GaLiPdBa in R3m, #160, on the lattice of BaPdCuGa | r2SCAN (remark: without LO-TO splitting) | highest-frequency Γ mode without LO–TO splitting: 400 1/cm
BaSi in Pnma | r2SCAN+SOC | N(E) within ~0.4 eV of EF: 0.354 states/eV per atom